First-principles data

| Formula | Symmetry | System | Theory | Result | measured |
|---|---|---|---|---|---|
| SrCaZrTiO6 | No. 25 | - | PBEsol | ρ 4.607 g/cm³; mean distance to the closest neighbouring atom 2.032 Å; a-axis length 5.579 Å; lattice parameter b 5.590 Å; c 4.193 Å; mean distance d_avg of the 12 nearest atoms from the Ca site 2.841 Å | - |
| MnNiF4 | No. 65 | - | PBEsol | ρ 4.461 g/cm³; mean distance to the closest neighbouring atom 2.017 Å; a-axis length 6.672 Å; lattice parameter b 6.722 Å; c 3.147 Å; mean distance d_avg of the 6 nearest atoms from the Ni site 2.021 Å | - |
| Be2NiMgAl2 | No. 6 | P = 12 GPa | PBE | ρ 3.554 g/cm³ | - |
| tetrataenite (NiFe) | - | relaxed from Cmmm | PBEsol | ρ 8.829 g/cm³; mean distance to the closest neighbouring atom 2.473 Å; a-axis length 2.473 Å; c 3.523 Å; shortest Ni–X distance (X any atom) 2.473 Å | a = 2.533, c = 3.582 Å (tetrataenite, tetraauricupride type, primitive tetragonal cell, Z=1); NiFe (tetrataenite, P4/mmm): density 8.28 g/cm³ |
| Ta6BSi2 | No. 189 | - | PBE | ρ 13.65 g/cm³; mean distance to the closest neighbouring atom 2.556 Å; a-axis length 6.942 Å; c 3.360 Å; average distance from the Ta site to its first coordination shell 2.775 Å | - |
| Mn2Pt3Ni3 | No. 47 | - | PBEsol | ρ 14.25 g/cm³; mean distance to the closest neighbouring atom 2.572 Å; a-axis length 3.656 Å; lattice parameter b 3.733 Å; c 7.441 Å; mean distance d_avg of the 12 nearest atoms from the Mn site 2.619 Å | - |
| cadmium indium selenide (CdIn2Se4) | No. 40 | - | PBE | ρ 5.112 g/cm³; mean distance to the closest neighbouring atom 2.624 Å; a-axis length 8.492 Å; lattice parameter b 8.484 Å; c 11.87 Å | CdIn2Se4 (tetragonal pseudocubic, P-42m): density 5.54 g/cm³ |
| Pb3GeSn2 | No. 8 | - | r²SCAN | ρ 7.114 g/cm³; mean distance to the closest neighbouring atom 2.773 Å; a-axis length 15.53 Å; lattice parameter b 4.648 Å; c 6.673 Å; interaxial angle β in the conventional cell 115.4 deg | - |
| ordered In0.125Ga0.875S | No. 156 | - | PBE+D3(BJ) | ρ 4.015 g/cm³; mean distance to the closest neighbouring atom 2.379 Å; a-axis length 3.638 Å; c 31.01 Å; mean distance d_avg of the 3 nearest atoms from the S site 2.379 Å | - |
| PdFe | P4/mmm | - | PBEsol | ρ 10.32 g/cm³; mean distance to the closest neighbouring atom 2.532 Å; a-axis length 2.818 Å; c 9.861 Å; mean distance d_avg of the 12 nearest atoms from the Pd site 2.740 Å | - |
| 3C-silicon carbide | - | uniaxial [110] strain of +1.5% | PBE | ρ 3.138 g/cm³; mean distance to the closest neighbouring atom 1.897 Å; shortest C–neighbor distance in the first coordination shell 1.897 Å; longest C–neighbour distance in the first coordination sphere 1.909 Å; mean strain normal to the load axis -0.220 % | unstrained SiC (β, F-43m): density 3.2 g/cm³ (powder) |
| Ag3Sn | No. 225 | - | PBEsol | ρ 10.02 g/cm³; mean distance to the closest neighbouring atom 2.877 Å; a-axis length 6.645 Å; mean distance d_avg of the 8 nearest atoms from the Ag site 2.877 Å | Ag3Sn (Cu3Ti type (oP8), Pmmn): density 9.93 g/cm³ |
| KNbO3 | Pm-3m | +1.5% biaxial strain in the (001) plane | PBEsol | ρ 4.610 g/cm³; mean distance to the closest neighbouring atom 2.168 Å; shortest K–neighbor distance in the first coordination shell 2.831 Å; longest K–neighbour distance in the first coordination sphere 2.860 Å; relative change in the (001) interplanar spacing -0.525 % | unstrained KNbO3 (cubic perovskite, Pm-3m): density 4.634 g/cm³ (calculated from crystal structure) |
| TaReS2Se2 | No. 160 | - | PBE+D3(BJ) | ρ 8.716 g/cm³; mean distance to the closest neighbouring atom 2.468 Å; a-axis length 3.319 Å; c 35.30 Å; mean distance d_avg of the 6 nearest atoms from the Ta site 2.520 Å | - |
| TaTiN2 | No. 174 | - | PBEsol | ρ 9.912 g/cm³; mean distance to the closest neighbouring atom 2.042 Å; a-axis length 5.109 Å; c 5.711 Å; average distance from the Ti site to its first coordination shell 2.095 Å | - |
| Al5InN6 | P4/mmm | - | PBEsol | ρ 5.037 g/cm³; mean distance to the closest neighbouring atom 1.996 Å; a-axis length 2.965 Å; c 12.52 Å; mean distance d_avg of the 6 nearest atoms from the Al site 2.078 Å | - |